Simulation summary

In the lab, MoO2 (P21/c) shows a density of 6.46 g/cm³ (tugarinovite) and a cohesive energy of 6.03 eV per atom (heats of formation).
Q: What does r2SCAN give for monoclinic MoO2 in P21/c?
A: The density is 6.47 g/cc, the crystal binding energy relative to isolated atoms is 5.88 eV per atom and the D(EF) is 0.16 per eV per atom.

Q: What does r2SCAN+rVV10 give for Ta₈Nb₈InSe₆S in Pmm2, no. 25?
A: The density is 10.53 g/cc, the energy above the convex hull of competing phases is 21 meV atom⁻¹, the crystal binding energy relative to isolated atoms is 6.51 eV per atom and the D(EF) is 0.46 per eV per atom.

Q: What does r2SCAN+rVV10 give for Se₁₆O₃₁ in P1, no. 1?
A: The density is 4.22 g/cc, the energy above the convex hull of competing phases is 21 meV atom⁻¹ and the crystal binding energy relative to isolated atoms is 3.52 eV per atom.

Q: What does r2SCAN+rVV10 give for RuIn₁₅Sb₁₆ in I-4m2, no. 119?
A: The density is 5.76 g/cc, the energy above the convex hull of competing phases is 74 meV atom⁻¹, the crystal binding energy relative to isolated atoms is 2.98 eV per atom and the D(EF) is 0.19 per eV per atom.

Task: estimate the r2SCAN result for MnCo in P4mm, no. 99.
Answer: density 7.73 g/cc, energy above the convex hull of competing phases 55 meV atom⁻¹, crystal binding energy relative to isolated atoms 4.11 eV per atom and D(EF) 0.49 per eV per atom

Task: estimate the r2SCAN+rVV10 result for LiF2 in Pnnm.
Answer: density 2.66 g/cc, energy above the convex hull of competing phases 89 meV atom⁻¹ and crystal binding energy relative to isolated atoms 3.21 eV per atom

Task: estimate the r2SCAN result for LiMgZnBeScSe₅ in P1, no. 1.
Answer: density 4.41 g/cc, energy above the convex hull of competing phases 47 meV atom⁻¹ and crystal binding energy relative to isolated atoms 3.86 eV per atom

Q: What does r2SCAN give for Sc₃Hf₂Sn₃ in P6₃/mcm, no. 193?
A: The density is 7.70 g/cc, the energy above the convex hull of competing phases is 15 meV atom⁻¹, the crystal binding energy relative to isolated atoms is 4.93 eV per atom and the D(EF) is 0.76 per eV per atom.

Task: estimate the r2SCAN result for PdTi39N40 in I4.
Answer: density 5.51 g/cc, crystal binding energy relative to isolated atoms 6.60 eV per atom and D(EF) 0.40 per eV per atom

Task: estimate the r2SCAN+rVV10 result for Ra₂P₂S₆ in P-1, no. 2.
Answer: density 4.51 g/cc, energy above the convex hull of competing phases -63 meV atom⁻¹ and crystal binding energy relative to isolated atoms 4.26 eV per atom

Q: What does r2SCAN give for CdSc2O4 in Cmcm?
A: The density is 5.39 g/cc, the energy above the convex hull of competing phases is 64 meV atom⁻¹ and the crystal binding energy relative to isolated atoms is 5.96 eV per atom.

Task: estimate the r2SCAN result for SrCaHg₂O₄ in R-3m, no. 166.
Answer: density 6.58 g/cc and crystal binding energy relative to isolated atoms 3.89 eV per atom